DFT results

crystal & space group & system & theory & isotropic surface stress f (tensile positive) [N/m] \\
\hline
Hf2Zr2C3 (20-1) surface & C2/m & outermost layer Zr, subsurface C & DFT-r2SCAN & -0.2 \\